Simulation summary

| Crystal | Symmetry | Method | Smallest commensurate supercell area on Si(111) with at most 2% strain [Å²] | Lattice mismatch strain with Si(111) at the best simple match [%] |
|---|---|---|---|---|
| AsBeK | C2/m | r2SCAN meta-GGA | 39 | 0.7 |